Computed values

With r²SCAN, we obtain for wurtzite ZnO alloyed with Mg at 16.7% of the cation sites ((0001)-oriented film at +2% epitaxial strain, biaxial, one Zn₄₀Mg₈O₄₈ special quasirandom structure, uniform switching through the hexagonal layered (h-BN-type) phase) a ½ΔP on switching, c-axis component of 74.5 μC/cm2.
With r²SCAN, we obtain for crystalline InGaZnO₄ (R3m) containing 4.9×10²⁰ cm⁻³ of substitutional Si on 4% of the In positions (crystalline, separate Ga and Zn layers, periodic dopants (q = 0), undoped r2SCAN cell, w/o SOC) (remark: not checked against measurements) a Fermi level referenced to the CBM in the charged, jellium-compensated undoped cell with as many conduction electrons of 0.789 eV.